Within LAK, Pb₄SbBiO (space group #107) is found to have a density of states within about 0.2 eV of the Fermi level of 0.151 states/eV per atom. Within GGA-PBEsol, ZnAlPS (space group R3m) is found to have a formation energy of -0.7 eV/atom.